Computed values

ordered GeS1.5Te0.5, 2D sheet, both in-plane lattice constants changed by -1.6%; WC; theoretical energy gap: 0.00 eV